an O dangling bond (backed by one Si) with added CH3 near the interface of SiO2 on the polar faces of 4H-SiC, 3.3 Å into the amorphous SiO2 from interface 1, the Si face, (0001), of 4H-SiC against SiO2 by r2SCAN (remark: one site in one model; the site was built around H, so may be tight; a lower structure may be missing; not checked against measurements) -> binding energy (positive if bound) relative to a free CH3 radical (charge 0 before and after) 3.16 eV, binding energy (positive if bound) relative to a free CH3 radical (Fermi level at the VBM of 4H-SiC) 3.74 eV, binding energy (positive if bound) relative to a free CH3 radical (Fermi level at mid-gap of 4H-SiC) 2.45 eV, binding energy (positive if bound) relative to a free CH3 radical (Fermi level at the CBM of 4H-SiC) 1.15 eV